DFT results

The band of the O-H stretch of hydrogen-bonded OH bonded to Si (the lower in wavenumber of 2 such; one mode per cell) at the reacting site after the step Hf-O-H* + ZnEt2 → Hf-O-ZnEt* + C2H6 (earlier: HfCl4 binds at O-H and loses Cl as HCl, then H2O replaces the grafted group's Cl with OH, releasing HCl (three times)) on α-cristobalite SiO2(101) with 4.9 single silanols per nm² (1.6 nm² cell) was studied in r2SCAN+rVV10 (remark: such values missed their lab check in r2SCAN+rVV10; the product may have lower forms; rough for a hydrogen-bonded group), where its Morse estimate of the anharmonic vibrational wave number equals 2589 1/cm.

The band of the O-H stretch of weakly hydrogen-bonded OH bonded to two Al (the 2nd highest in wavenumber of 3 such; 2 modes per cell) at the reacting site after the step Ru(dmbd)(CO)3 → Ru(dmbd)(CO)2* + CO (dmbd = 2,3-dimethylbutadiene) on hydroxylated α-Al2O3(0001), with 15.3 bridging OH per nm² (1.4 nm² cell) was studied in r2SCAN+rVV10 (remark: such values missed their lab check in r2SCAN+rVV10; the product may have lower forms; rough for a hydrogen-bonded group), where its Morse estimate of the anharmonic vibrational wave number equals 3610 1/cm.

Within r2SCAN+rVV10, the band of the symmetric N-H stretch of weakly hydrogen-bonded NH2 bonded to Hf and Si (one mode per cell) at the reacting site before the step N-HfCl3* + N2H4 → N-HfCl2(NHNH2)* + HCl (earlier: HfCl4 binds at N-H and loses Cl as HCl) on β-phase Si₃N₄ (0001) surface with areal densities of 6.0 NH₂/nm² and 6.0 NH/nm² (1.5 nm² cell) (remark: such values missed their lab check in r2SCAN+rVV10; rough for a hydrogen-bonded group) is found to have a Morse estimate of the anharmonic vibrational wave number of 3295 1/cm.

The band of the O-H stretch of weakly hydrogen-bonded OH bonded to Si (one mode per cell) at the reacting site after the step O-H* + MoO2Cl2 → O-MoO2Cl* + HCl on OH-modified Si(111) with one Si–OH bond at every surface Si atom (1.2 nm² cell) was studied in r2SCAN+rVV10 (remark: an idealized termination; the product may have lower forms; rough for a hydrogen-bonded group), where its Morse estimate of the anharmonic vibrational wave number equals 3549 1/cm.